PBEsol gives CsCl-type LuPd (space group Pm-3m, No. 221) a bulk modulus of 113 GPa.
PBEsol gives vacancy-ordered double perovskite Cs2TeCl6 a bulk modulus of 11 GPa.